First-principles data

Compound	System	Method	Remark	Mean energy of reaction for building up this coverage from zero [eV]
reconstructed hydroxylated hexagonal La₂O₃(0001) (OH-terminated) with 5.0 OH/nm² replaced by Cl	reaction OH(surface) + 1/2 Cl2(g) → Cl(surface) + 1/2 O2(g) + 1/2 H2(g), simulation cell with a 1.20 nm² cross-section parallel to the surface	rev-vdW-DF2//r2SCAN+rVV10	not checked against measurements; a rebuilt layer, which a real surface needn't reach	0.67